Calculated properties

pyrochlore Pt2Tl2O7 by r2SCAN => cell volume per atom 12 Å³ per atom
Sn2Ni2Gd (space group P4/nmm) by r2SCAN => K 108 GPa
ordered Hf0.5Zr0.5SiO4 (space group I-4m2) by r2SCAN => minimum silicon–oxygen bond distance d_min 1.62 angstrom, minimum hafnium–oxygen bond distance d_min 2.12 angstrom, minimum zirconium–oxygen bond distance d_min 2.13 angstrom
GaTlI4 (space group P2_1/c) by r²SCAN+rVV10 => mean force-constant self-term for Tl 19 N/m, mean force-constant self-term for Ga 146 N/m, mean force-constant self-term for I 59 N/m
VTiLa2O6 (space group P2_1/c), temperature: 600 K by r²SCAN+U => median phonon MFP for thermal transport 28 nm, thermal-conductivity-weighted median phonon group velocity 3.2 km/s, median lifetime of the phonons responsible for heat conduction 9.3 ps
Ba4GaSbO8 (space group Cmmm), at 600 K by r2SCAN => phonon thermal conductivity along the a axis 2.2 W/mK, lattice thermal conductivity along [010] 1.9 W/mK, κph ∥ c 2.1 W/mK
Sr2BN2Cl (space group Pnma) by r2SCAN => mean force-constant self-term for Sr 104 N/m, mean force-constant self-term for B 570 N/m, mean force-constant self-term for N 341 N/m, mean force-constant self-term for Cl 49 N/m
B2 IrAl (space group Pm-3m), Al 2p3/2 core level by HSE06 => binding energy below the Fermi energy 73.86 eV